Computed values

Calculations on zb-ZnS:Mg with Mg on 33.3% of cation sites (fully relaxed Zn₃₂Mg₁₆S₄₈ supercell, one special quasi-random structure) with HSE06 on r2SCAN+rVV10 geometries (remark: this method missed its lab check) yield a calculated bandgap energy (counting any defect levels) of 3.74 eV.

With r2SCAN+rVV10, we obtain for a bilayer of GaSe-type Ga2SSe (Se-Ga-Ga-S from the bottom) on SnS2 in AbC BccB stacking (sites lettered from the bottom, anions in capitals, strained to a common lattice) (remark: not checked against measurements) a calculated bandgap energy of 0.94 eV.

Calculations on polar orthorhombic (Pca21) Hf0.5Zr0.5O2 with Al on 12.5% of the cation sites and Mo on 6.25% of the cation sites (stress-free, one quasi-random Hf13Zr13Al4Mo2O64 cell, uniform polarization reversal with the polar and spacer layers swapping roles) with HSE06 on r2SCAN+rVV10 geometries (remark: another path to the same state is lower) yield a calculated bandgap energy (at the transition state) of 3.28 eV.

With HSE06 on r2SCAN+rVV10 geometries, we obtain for HfO₂ (polar orthorhombic Pca2₁) doped with Y on 6.25% of the cation sublattice and charge-balanced by vacancies on 1.56% of O sites ((001) thin film, in-plane biaxial strain -2%, one Hf₃₀Y₂O₆₃ quasirandom supercell, homogeneous ferroelectric switching along the polar/spacer layer-exchange path) a calculated bandgap energy (at the transition state) of 5.34 eV.